r²SCAN+rVV10 run on TlPbF3 (space group R3m, rhombohedral) finished: magnetic moment = 0.00 μB per atom
Boltzmann equation in r²SCAN+rVV10 run on ordered Hg0.25Cd0.75Se (space group I-42m, tetragonal), temperature: 300 finished: mean lattice thermal conductivity at 300 K by the Boltzmann equation in r2SCAN = 1.08 W/(m K), lattice thermal conductivity in its worst direction at 300 K by the Boltzmann equation in r2SCAN = 1.07 W/(m K), ratio of the best direction's lattice thermal conductivity to the worst's at 300 K by the Boltzmann equation in r2SCAN = 1.02, mean width of the phonons, as a share of their frequency, in r2SCAN with dispersion forces at 300 K = 3.3 %, share of the lattice thermal conductivity that is tunnelling between modes at 300 K by the Boltzmann equation in r2SCAN = 9.63 %
r²SCAN run on As2Te2S (space group R-3m, rhombohedral) finished: electronic permittivity by r2SCAN = 28.17
r²SCAN run on Bi(IO3)(SO4) (space group P21/c, monoclinic) finished: volume = 14.3 Å³ per atom